DFT results

WC gives Zr₄TaN₄ (I4/m) an electronic DOS in a window of about ±0.2 eV centered on the Fermi energy of 0.320 states/eV per atom.
LAK gives ordered Cu₂ZnSi₀.₅Ge₀.₅S₄ (Amm2) (remark: doubtful: it includes the strain energy of another functional's geometry) a formation energy per atom of -0.7 eV/atom.
r2SCAN+rVV10 gives Rh₂Co₃PtAl₂ (Pmmm) a calculated band gap of 0.0 eV.
HSE06 gives TiNiPtAl (F-43m) a formation energy per atom of -0.9 eV/atom.
rev-vdW-DF2 predicts that ZnGa2GeO6 (P-3m1) has a mean atomic volume of 11 Å³ per atom.
DD-r2SCANH gives ZnN₄H₈Cl₂ (C2/m) a calculated band gap of 8.0 eV.
SCAN gives NbMo₇ (P4/mmm) (+3.6% shear deformation between [100] and [001]) an electronic DOS in a window of about ±0.2 eV centered on the Fermi energy of 0.498 states/eV per atom.
r2SCAN gives RbMoTeO₆ (P3̄1c) a mean atomic volume of 17 Å³ per atom.